{"formula": "Cu2ZnSnSe3S", "sg": "P1", "case": "Sn vacancy", "xc": "r2SCAN with HSE06 band edges", "remark": "further charges may be stable", "charge-state transition level (2+/+) referenced to the VBM [eV]": 0.20, "charge-state transition level (2+/+) under the CBM [eV]": 0.71, "charge-state transition level (+/2−) referenced to the VBM [eV]": 0.59, "charge-state transition level (+/2−) under the CBM [eV]": 0.32}